Computed values

Ru(C2H5)Cp(CO)2 adsorbed on Ru(0001) precovered with 1.9 (Cp) per nm², 1.59 nm² surface supercell | rev-vdW-DF2 | nearest-neighbour distance from adsorbate Ru to surface Ru 2.84 Å | minimum bond length from adsorbed-species carbon to surface ruthenium 2.07 Å | minimum bond length from adsorbed-species oxygen to surface ruthenium 2.13 Å | longest Ru–C bond in the adsorbed species 2.34 Å | longest C–C bond in the adsorbed species 1.52 Å | longest C–O bond in the adsorbed species 1.27 Å